Calculated properties

non-crystalline Hf2Si2O5N2, reaction Hf-O + H2 → Hf-H + H-O of one molecule with one Hf-O bond, at one representative 2.11 Å Hf–O bond, attacked Hf coordinated by 4 O and 2 N, leaving O by 1 Si and 2 Hf at 97° and 100° to that bond by r²SCAN+rVV10 (remark: barely checked against measurements; a learned potential made the glass; other bonds change too; probably about 0.2 eV too low, to judge by coupled cluster on molecules; the search is unsure in glasses with a metal) → energy of the transition state with respect to the separated reactants (free molecule and glass) 2.55 eV
organosilicate glass (SiCOH) with one methyl group to each Si (modelled as Si22C22O33H66), reaction Si-O + CH3OH → Si-OCH3 + H-O of one molecule with one Si-O bond, at one 1.62 Å bond picked as typical, with the attacked Si bonded to 3 O and 1 C, and the leaving O to 2 Si at an angle of 132° to the bond by r²SCAN+rVV10 (remark: barely checked against measurements; the glass is a bond-switching model; probably about 0.2 eV too low, to judge by coupled cluster on molecules) → energy of the transition state with respect to the separated reactants (free molecule and glass) 1.47 eV, activation energy Ea from the lowest-energy pre-reaction state at the bond 2.03 eV